DFT results

Formula & Case & Method & Remark & Effective coordination number in cation layer 1, counted from the surface with the higher vacuum level & Effective coordination number in cation layer 2, counted from the surface with the higher vacuum level & Effective coordination number in cation layer 3, counted from the surface with the higher vacuum level & Effective coordination number in cation layer 4, counted from the surface with the higher vacuum level & Effective coordination number in cation layer 5, counted from the surface with the higher vacuum level & Effective coordination number in cation layer 6, counted from the surface with the higher vacuum level \\
\hline
a free-standing (112) film of 8 cation layers cut from tetragonal (P42/nmc) Hf0.5Zr0.5O2 & indexed on a 3.6 × 3.6 × 5.2 Å cell, Hf and Zr in alternate planes, with 1 × (O replaced by 2 F) on each face per 37 Å² cell & r2SCAN+rVV10 & not checked against measurements; it may have no barrier to the lower form; only metastable & 5.6 & 6.1 & 6.6 & 6.4 & 6.3 & 6.8 \\